Within transition-state theory on r2SCAN+rVV10 (no better than guessing on published processes), the initial uptake of MoF6 after the inhibitor butanethiol (100 Pa; a layer with a one-molecule gap in each cell wherever it stays) on bare (100)-oriented TiN relative to amorphous Si3N4 with surface group densities of 4.3 nm⁻² for NH2 and 4.3 nm⁻² for NH (precursor partial pressure 10 Pa) (remark: this method missed its lab check on sticking probabilities; first steps on ideal surfaces, not a film's selectivity; one patch of a glass that a learned potential made; the slab has a lower form; this approach missed its lab check on selectivity; uptake on TiN(100) is rough) is found to have a lg of the uptake rate on TiN(100) relative to that on Si3N4, at 250 °C of 0.2, a lg of the uptake rate on TiN(100) relative to that on Si3N4, at 400 °C of 1.0 and a lg of the uptake rate on TiN(100) relative to that on Si3N4, at 550 °C of 1.7.